{"compound": "CHNH(ads) → CNH(ads) + H(ads) on NiSi(010) (Ni/Si termination, b < a < c)", "method": "optB88-vdW//rev-vdW-DF2", "remark": "the same calculation in rev-vdW-DF2 missed its lab check", "activation barrier from the adsorbed reactant [eV]": 1.37}
{"compound": "CFC(O)O* dissociation to CC(O)O* + F* at the (211) surface of rhodium", "method": "optB88-vdW//rev-vdW-DF2", "remark": "the same calculation in rev-vdW-DF2 missed its lab check", "activation barrier from the adsorbed reactant [eV]": 0.56}
{"compound": "reaction CH3* → CH2* + H* on Al-terminated RuAl(100) precovered with 7.4 CH3 per nm²", "system": "lateral cell area: 1.07 nm²", "method": "rev-vdW-DF2", "remark": "this method missed its lab check on clean surfaces' barriers; the layer rearranges into a higher form than its reference, and a lower one may exist", "activation barrier from the adsorbed reactant [eV]": 1.51}
{"compound": "the reaction Mo((CH3)3CNH2)(NH2)* → Mo(NH2)* + (CH3)3CNH2* on Mo/N-terminated β-Mo2N(001)", "method": "RPBE//rev-vdW-DF2", "remark": "an earlier saddle may be higher", "activation barrier from the adsorbed reactant [eV]": 1.29}
{"compound": "decomposition of the AlBr adsorbate to Al and Br adatoms on molybdenum (321)", "method": "r2SCAN+rVV10//rev-vdW-DF2", "remark": "the same calculation in rev-vdW-DF2 missed its lab check", "activation barrier from the adsorbed reactant [eV]": 0.10, "energy of the transition state relative to the gas-phase reactant [eV]": -4.28}
{"compound": "Co(0001)-mediated dissociation BHN(C(CH3)(NCH(CH3)2))(CH(CH3)2)_ad → BN(C(CH3)(NCH(CH3)2))(CH(CH3)2)_ad + H_ad", "method": "r2SCAN+rVV10//rev-vdW-DF2", "remark": "the same calculation in rev-vdW-DF2 missed its lab check; its magnetic state may differ from rev-vdW-DF2's", "activation barrier from the adsorbed reactant [eV]": 0.69}
{"compound": "reaction SiCl3CH3* → SiCl2CH3* + Cl* on Si-terminated ZrSi2(021) (axes c < a < b)", "method": "RPBE//rev-vdW-DF2", "remark": "DFT didn't follow the whole path; the reactant is unbound in this method, so this means little", "activation barrier from the adsorbed reactant [eV]": 0.79}
{"compound": "reaction W((CH3)3CN)2(N(CH3)2)* → W((CH3)3CN)(N(CH3)2)* + (CH3)3CN* on Si-terminated tetragonal WSi2(112)", "method": "optB88-vdW//rev-vdW-DF2", "remark": "the same calculation in rev-vdW-DF2 missed its lab check", "activation barrier from the adsorbed reactant [eV]": 1.12}
{"compound": "reaction Ru(C6H6)(chd)* → Ru(cyclo[CH2CHCHCHCHCH])(C6H6)* + H* on Ru(0001) precovered with 10.1 H per nm²", "system": "1.59 nm² cell, chd: 1,3-cyclohexadiene", "method": "rev-vdW-DF2", "remark": "this method missed its lab check on clean surfaces' barriers; the search may have missed a lower arrangement of the layer", "activation barrier from the adsorbed reactant [eV]": 1.17, "energy of the transition state less that on the clean surface, both relative to the gas [eV]": 0.24}
{"compound": "SiCl3F* -> SiCl2F* + Cl* on RhSi(011) with the MnP structure, Si-terminated, in the b < a < c setting", "method": "RPBE//rev-vdW-DF2", "remark": "further bonds break past the saddle; the reactant is unbound in this method, so this means little", "activation barrier from the adsorbed reactant [eV]": 1.10}
{"compound": "the reaction Nb(N(CH3)2)* → Nb(CH3NCH2)* + H* on Si-terminated NbSi2(10-12)", "method": "RPBE//rev-vdW-DF2", "remark": "the barrier may be too low, as DFT didn't follow the whole path", "activation barrier from the adsorbed reactant [eV]": 1.16}
{"compound": "Ti(NH)F4(a) → TiF4(a) + NH(a), TiN(100), N/Ti termination", "method": "optB88-vdW//rev-vdW-DF2", "remark": "the same calculation in rev-vdW-DF2 missed its lab check; the barrier may be too low, as DFT didn't follow the whole path", "activation barrier from the adsorbed reactant [eV]": 2.21}